Within LDA, InCa<sub>2</sub>PN<sub>4</sub> (Pmn2<sub>1</sub>, #31) is found to have a calculated band gap of 1.10 eV.

La3AgN (Cmcm) was studied in HSE06, where its calculated band gap equals 0.00 eV.